1. the gas-phase reaction Ti(NEt2)4 + HF → TiF(NEt2)3 + HNEt2: r2SCAN-D4//PBE0-D3(BJ) (remark: not checked against measurements) reaction enthalpy at 298 K -135.3 kJ/mol
2. diamond cubic Si (Fd-3m), In on Si's site next to interstitial O, charge +1: DFT-r2SCAN (remark: such values missed their lab check; one k-point can split like atoms by about 0.3 eV; the frozen core may make Si's shifts 10 to 20% too large) initial-state Si 2p binding-energy shift from the perfect crystal (mean over 2 atoms 3.7 Å from the defect's centre) 0.08 eV, initial-state Si 2p binding-energy shift from the perfect crystal (mean over 2 atoms 4.1 Å from the defect's centre) 0.37 eV, initial-state Si 2p binding-energy shift from the perfect crystal (mean over 2 atoms 4.6 Å from the defect's centre) 0.19 eV, initial-state Si 2p binding-energy shift from the perfect crystal (one atom 4.7 Å from the defect's centre) 0.27 eV, initial-state Si 2p binding-energy shift from the perfect crystal (one atom 4.9 Å from the defect's centre) 0.51 eV, initial-state Si 2p binding-energy shift from the perfect crystal (mean over 2 atoms 5.2 Å from the defect's centre) 0.39 eV